According to HSE06, Ag2In2TeSe3 (C2) has a computed VBM–CBM gap of 0.93 eV.
According to HSE06, Zn2SnGeN4 (Pc) has a computed VBM–CBM gap of 2.23 eV.
At the HSE06 level, Pr3GaSe2 (Immm) (remark: 4f levels left out) shows a computed VBM–CBM gap of 0.00 eV.
At the DD-r2SCANH with spin-orbit coupling level, SrMg2F6 (P-31m) shows a computed VBM–CBM gap of 13.43 eV.
According to r2SCAN+rVV10, Ag2BeSiS4 (I-4) has a computed VBM–CBM gap of 2.70 eV.
At the HSE06 level, double perovskite calcium magnesium tungstate shows a computed VBM–CBM gap of 4.94 eV.
According to DD-RSH-CAM, Sc2O3 (R-3c) has a computed VBM–CBM gap of 7.49 eV. Measurements on Sc2O3 (Ia-3) find a band gap of 6.0 eV (approximate).
At the HSE06 level, Al2Te3 (Cc) shows a computed VBM–CBM gap of 2.13 eV. In the lab, Al2Te3 (phase not stated) shows a band gap of 2.4 eV.